Mn2CoGaN (space group C2/m) by r²SCAN => nearest neighbours (Co–N) 1.93 Å, nearest neighbours (Mn–N) 1.95 Å, nearest neighbours (Mn–Ga) 2.69 Å
VZrO₄ (space group P2₁/c) by HSE => computed band gap 2.36 eV
Er₂TbTl₃Se₆ (space group C2/m) by HSE (remark: 4f levels left out) => computed band gap 1.67 eV
Tb₂PrRb₃Se₆ (space group C2/m) by r2SCAN+rVV10 => hole mass (along a) 0.54 m_e, hole mass (along b) 0.54 m_e, hole mass (normal to the ab plane) 3.3 m_e
RbCsGeOSeS (space group C2/m) by r2SCAN+rVV10 => field gradient Vzz (S) 16.0 ×10²¹ V/m², field gradient's asymmetry (S) 0.10, quadrupole coupling size (S) 26.8 MHz, highest NQR line (S) 13.4 MHz
CuNi₂Zr₂ (space group Immm) by r²SCAN => width of hyperbolic range 0.00 eV, mean interband ε2 from 800 to 2500 nm 41
FeY₇I₁₂ (space group R3̄) by r2SCAN+rVV10 => mean electron mass 2.00 m_e
Hf2Zr3Rh (space group Cmmm) by r²SCAN => electrons per atom (filled shells, Hf 5d) 3.0, band centre from the Fermi level (filled shells, Hf 5d) -1.94 eV, electrons per atom (filled shells, Zr 4d) 3.1, band centre from the Fermi level (filled shells, Zr 4d) -1.64 eV, electrons per atom (filled shells, Rh 4d) 8.3, band centre from the Fermi level (filled shells, Rh 4d) -3.30 eV
Na2ZnH4 (space group Pnma) by r²SCAN => energy of formation -0.23 eV/atom
AgTe₂ (space group P6₃/mmc) by HSE => computed band gap 0.00 eV
PdMgPr₂O₆ (space group P2₁/c) by r²SCAN => volume 12.2 Å³/atom
Au₄Mg₄Ca₃ (space group Immm) by r²SCAN => volume 22.9 Å³/atom